Computed values

Calculations on RhBiSb (P21/c) with DFT (r2SCAN) yield a formation energy of -0.31 eV per atom.
With r2SCAN+U, we obtain for MnTeO3 (Pnma) an electrons per atom (filled shells, O 2p) of 5.1 and a band centre from the valence band top (filled shells, O 2p) of -3.57 eV.
Calculations on Ca8AuIn2 (C2/m) with DFT (r2SCAN) yield an elastic constant (C11) of 43.0 GPa, an elastic constant (C12) of 18.2 GPa, an elastic constant (C13) of 17.5 GPa, an elastic constant (C22) of 56.4 GPa, an elastic constant (C23) of 20.3 GPa and an elastic constant (C33) of 47.0 GPa.
With DFT (r2SCAN), we obtain for EuFe2As2 (I4/mmm) a band centre from the Fermi level (filled shells, As 4s) of -11.70 eV, an electrons per atom (filled shells, As 4p) of 3.9 and a band centre from the Fermi level (filled shells, As 4p) of -3.70 eV.